Calculated properties

RPBE//rev-vdW-DF2 run on the reaction Rh(acac)(CO)2* → Rh(CO)2* + acac* on Rh(111), acac: acetylacetonate (remark: the barrier may be too low, as DFT didn't follow the whole path; DFT didn't follow the whole path) finished: activation energy from the adsorbed reactant = 0.90 eV, ETS − E(gas-phase reactant) = 0.23 eV
rev-vdW-DF2 run on SiF₂N(CH₃)₂(ads) → N(CH₃)₂(ads) + SiF₂(ads) on C54-phase TiSi₂(111) with Si termination (remark: this method missed its lab check) finished: activation energy from the adsorbed reactant = 0.82 eV
RPBE//rev-vdW-DF2 run on loss of one F atom from adsorbed AlF₂I to the surface, forming AlFI* and F*, on Al-terminated Al₃Ti(110) finished: activation energy from the adsorbed reactant = 0.57 eV, ETS − E(gas-phase reactant) = -0.96 eV
rev-vdW-DF2 run on reaction HMe-amd* → Me-amd* + H* on Ni/Si-terminated NiSi(111), HMe-amd: N,N'-dimethylacetamidine, Me-amd: N,N'-dimethylacetamidinate (remark: this method missed its lab check) finished: activation energy from the adsorbed reactant = 0.73 eV, ETS − E(gas-phase reactant) = -1.74 eV
optB88-vdW//rev-vdW-DF2 run on the reaction Mo((CH3)3CN)2(N(CH3)2)2* → Mo((CH3)3CN)2(CH3NCH2)(N(CH3)2)* + H* on Mo/N-terminated β-Mo2N(001) (remark: the same calculation in rev-vdW-DF2 missed its lab check; the program warned about an electronic state) finished: activation energy from the adsorbed reactant = 0.89 eV, ETS − E(gas-phase reactant) = -4.70 eV
optB88-vdW//rev-vdW-DF2 run on CH₂CH* → CH₂* + CH* on Si-terminated NbSi₂(101̄2) (remark: the same calculation in rev-vdW-DF2 missed its lab check; the barrier may be far too high, as the path may not begin at the reactant's lowest pose) finished: activation energy from the adsorbed reactant = 0.77 eV
r²SCAN+rVV10//rev-vdW-DF2 run on loss of one H atom from adsorbed PH₃ to the surface, forming PH₂* and H*, on Si-terminated CoSi₂(111) (remark: the same calculation in rev-vdW-DF2 missed its lab check) finished: activation energy from the adsorbed reactant = 0.94 eV, ETS − E(gas-phase reactant) = -0.63 eV
optB88-vdW//rev-vdW-DF2 run on CHCH₂CHC* → CCH₂CHC* + H* on Ir(211) (remark: the same calculation in rev-vdW-DF2 missed its lab check) finished: activation energy from the adsorbed reactant = 0.38 eV
optB88-vdW//rev-vdW-DF2 run on decomposition of surface-bound CH₂C(CH₂)C(CH)CH to CH₂C(CH₂)CCH* and CH* on Ru/Si-terminated CsCl-type RuSi (110) (remark: the same calculation in rev-vdW-DF2 missed its lab check; the surface itself rearranges) finished: activation energy from the adsorbed reactant = 1.11 eV
r²SCAN+rVV10//rev-vdW-DF2 run on the reaction CNH2* → NH2* + C* on Mo(111) (remark: the same calculation in rev-vdW-DF2 missed its lab check) finished: activation energy from the adsorbed reactant = 0.95 eV
optB88-vdW//rev-vdW-DF2 run on the reaction SiH2CH3* → SiHCH3* + H* on Ni-terminated δ-Ni2Si(100) (axes b < a < c) (remark: the same calculation in rev-vdW-DF2 missed its lab check; the top lies below the separated reactants or products) finished: activation energy from the adsorbed reactant = 0.38 eV
optB88-vdW//rev-vdW-DF2 run on CCH₂CH₂C* → CCH₂CHC* + H* on Ru(0001) (remark: the same calculation in rev-vdW-DF2 missed its lab check) finished: activation energy from the adsorbed reactant = 0.59 eV